Simulation summary

At the rev-vdW-DF2 level, the reaction cyclo[C(CH2CH3)CH(O)CHCHCHCH]* → PhEt* + O* on Ru(10-15) (PhEt: ethylbenzene) (remark: this method missed its lab check) shows a forward barrier E_a,fwd, referenced to the adsorbed reactant of 0.18 eV.